compound; space group; method; real part of the dielectric constant at a wavelength of 633 nm; imaginary relative permittivity (2nk) at 633 nm
La2Zn3Si6; Cmcm; r²SCAN; 14; 26
Sc5P3; P6_3/mcm; r²SCAN; 0.39; 11
LaScPd; P4/nmm; r²SCAN; -4.5; 21
Ge2Te2S; Cmc2_1; r2SCAN+rVV10; 7.7; 15
HfPdPtGa; F-43m; r²SCAN; -2.5; 8.3
Ti6RuTe2; P-62m; r²SCAN; -1.2; 23
BaCa2IrO5; Immm; r²SCAN; 3.5; 0.15
BaZn3; P6_3/mmc; r²SCAN; 8.7; 17
CaAg2Zn2; I4/mmm; r²SCAN; -19; 7.5
Sr2NiAl4Ge2; I4/mmm; r²SCAN; 13; 21
Fe6GaGe; P4/mmm; r²SCAN; -13; 31
BaCa2Ir; Cmcm; r2SCAN+rVV10; -0.97; 15
Y3Mg3PtAu2; P-62m; r²SCAN; -5.8; 18
Zr2Te3; R-3; r2SCAN+rVV10; 4.0; 11
CaRh6Bi4; P-6m2; r²SCAN; 3.6; 22
TiNi6In; P4/mmm; r²SCAN; -15; 30
Y4Ru2Au; R-3m; r²SCAN; -6.1; 19
TbPt2Si2; I4/mmm; r²SCAN; -2.9; 12
MnPt2; Cmcm; r²SCAN; -1.3; 32
Ba2Pt4In3Ge; P-4m2; r²SCAN; -10; 15
Ba2Mg4Ge3Si; P-4m2; r²SCAN; 10; 9.6
B13C2; R-3m; r²SCAN; 1.6; 1.5
ScNi6P4; P-6m2; r²SCAN; 0.70; 15
La2YMgN; P4/mmm; r2SCAN+rVV10; -1.9; 18